| crystal | symmetry | case | method | remark | result |
|---|---|---|---|---|---|
| monoclinic ZrO2 | P21/c | Si on Zr's site next to Ti on Zr's site, charge +1, spin 1/2, about C1 symmetry, nucleus: O with 3 Zr at 2.12 to 2.24 Å and 1 O at 2.14 Å, with the most spin | DFT-HSE06 | a lower, rearranged state exists | ¹⁷O Fermi contact term -80.8 MHz; ¹⁷O anisotropic HFCC A_aniso (A∥ = A_iso + 2A_aniso) -89.4 MHz; ¹⁷O quadrupole coupling constant -8.27 MHz; EFG asymmetry (Vxx − Vyy)/Vzz 0.06; site spin magnetisation (Voronoi-cell integration) 0.558 electrons; s contribution to the site's PAW-sphere spin magnetisation 0.014 electrons |
| monoclinic hafnium oxide | P21/c, monoclinic | N-Ta pair (N(O)–Ta(Hf)), charge +1, spin 1/2, on the O site with 3 Hf at a mean 2.08 Å, about C1 symmetry, nucleus: O with 3 Hf at 2.05 to 2.13 Å, 2.79 Å from the atom with the most spin | DFT-HSE06 | this charge is never the stable one | ¹⁷O Fermi contact term -6.40 MHz; ¹⁷O anisotropic HFCC A_aniso (A∥ = A_iso + 2A_aniso) -4.20 MHz; site spin magnetisation (Voronoi-cell integration) 0.024 electrons; s contribution to the site's PAW-sphere spin magnetisation 0.001 electrons; net p-electron spin within the atom's projector augmented-wave sphere 0.020 electrons |
| β-Ga2O3 | C2/m | Al on Ga's site next to Li on Ga's site, charge +1, spin 3/2, on the Ga site with 4 O at a mean 1.84 Å and the Ga site with 6 O at a mean 2.00 Å, about C1 symmetry, nucleus: O with 2 Ga at 1.89 to 2.01 Å and 1 Li at 1.93 Å, 3.05 Å from the atom with the most spin | PBEsol on HSE06 geometries | the ground state is unsure | ¹⁷O Fermi contact term -10.8 MHz; ¹⁷O anisotropic HFCC A_aniso (A∥ = A_iso + 2A_aniso) -32.0 MHz; ¹⁷O quadrupole coupling constant -7.92 MHz; site spin magnetisation (Voronoi-cell integration) 0.639 electrons |
| corundum (alumina) | - | Ca-Cu pair (Ca(Al)–Cu(i)), charge +2, spin 1, about C1 symmetry, nucleus: O with 1 Cu at 1.87 Å, 3 Al at 1.88 to 2.10 Å and 1 Ca at 2.33 Å, 1.87 Å from the atom with the most spin | DFT-HSE06 | - | ¹⁷O Fermi contact term -18.7 MHz; ¹⁷O anisotropic HFCC A_aniso (A∥ = A_iso + 2A_aniso) -17.8 MHz; ¹⁷O quadrupole coupling constant -3.91 MHz; EFG asymmetry (Vxx − Vyy)/Vzz 0.63; site spin magnetisation (Voronoi-cell integration) 0.192 electrons; s contribution to the site's PAW-sphere spin magnetisation 0.006 electrons |
| HfSiO4 | I41/amd | B on Si's site next to F on O's site, charge +1, spin 1/2, about Cs symmetry, nucleus: O with 1 B at 1.43 Å and 2 Hf at 2.38 to 2.50 Å, with the most spin | DFT-HSE06 | - | ¹⁷O Fermi contact term -54.9 MHz; ¹⁷O anisotropic HFCC A_aniso (A∥ = A_iso + 2A_aniso) -123 MHz; ¹⁷O quadrupole coupling constant -11.8 MHz; EFG asymmetry (Vxx − Vyy)/Vzz 0.59; site spin magnetisation (Voronoi-cell integration) 0.798 electrons; s contribution to the site's PAW-sphere spin magnetisation 0.013 electrons |